Formula	Space group	Case	Method	Remark	a_iso(¹¹B) [MHz]	b(¹¹B) (A∥ = a + 2b) [MHz]
BN	F-43m	C on N's site next to C on N's site, charge +1, spin 1/2, about C2v symmetry, nucleus: B with 2 N at 1.51 Å and 2 C at 1.59 Å, 1.59 Å from the atom with the most spin	HSE	in a test radical the isotropic part was over 25% off the all-electron value	-7.81	-2.07